DFT results

| compound | space group | theory | remark | K₃CoF₆–Na₃CoF₆ mixing energy (Fm3̄m endmembers as reference) [meV/atom] |
|---|---|---|---|---|
| CoNa₂KF₆ | No. 225 | SevenNet-0 (machine-learned potential) | doubtful: the cell and its end members may not have kept one structure | 110.0 |